First-principles data

* SiH2Cl2 adsorbed on GaN(0001) with 3/4 ML F (three F per four top Ga atoms), coverage 0.95 per nm², reacted: split into SiH2Cl (on F and Ga) and Cl (on Ga), 1 Si-Cl bond opened: ωB97M-V//r2SCAN+rVV10 (remark: not checked against measurements; the slab has an unscreened polarization field; other products may be lower) energy of reactive adsorption from the gas phase, negative for exothermic adsorption -2.00 eV